DFT results

Formula; Space group; Method; Magnetic moment per atom [μB per atom]
KY(C2O4)2·4H2O; I41/a; r2SCAN+rVV10; 0.00